1. ordered CuIn0.5Ga0.5Se2 in No. 121: hybrid DFT (HSE06) calculated band gap E_g 0.8 eV
2. Al3P2As in Imm2, at 1 GPa: MVS calculated band gap E_g 2.1 eV
3. SrK2I4 in No. 12: DFT (PBEsol) calculated band gap E_g 3.6 eV
4. SnSr4Te5 in No. 139, +1.5% uniaxial deformation along [001], cell otherwise fixed: DD-RSH-CAM calculated band gap E_g 1.2 eV